Computed values

Crystal; Space group; System; Theory; Remark; Formation enthalpy [eV]
InAs; P3m1; neutral H interstitial, under +2% of biaxial strain in the (0001) plane, 36-atom cell, In-rich; DFT (PBEsol); doubtful; 0.92
ordered Hf0.5Zr0.5W2; F-43m, cubic; neutral zirconium-on-hafnium antisite, 24-atom cell, μi = μi(pure element); optB88-vdW; doubtful: it includes the strain energy of another functional's geometry; 0.04
Si6C5Ge; Pmm2, orthorhombic; neutral carbon vacancy (site 1 of 3), 48-atom cell, μi = μi(pure element); DFT (PBEsol); -; 3.07
TiTaSi4; Amm2; neutral Si vacancy (site 3 of 4), 30-atom cell, from the pure elements; DFT (PBEsol); -; 0.46